Computed values

## an extra Zn atom in amorphous Y2O3, charge +2, mean over cells
r2SCAN+rVV10 on r2SCAN geometries results
remark: not checked against measurements; a learned potential made the glass; a lower path may be missing; the glass settles at the lowest site, which raises the barrier
E$_m$ (10 Å, from lowest-energy site): 3.34 eV

## surplus Rh atom in BPSG with three B and two P atoms per 14 Si atoms, charge q = 0, average of all cells
HSE06 on r2SCAN geometries results
remark: not checked against measurements; the glass is a bond-switching model
E$_m$ (10 Å, from lowest-energy site): 1.39 eV

## an extra Ta atom in amorphous SiO2, charge 0, mean over cells
DD-PBE0 on r2SCAN geometries results
remark: not checked against measurements; a learned potential made the glass; a lower path may be missing
E$_m$ (10 Å, from lowest-energy site): 3.94 eV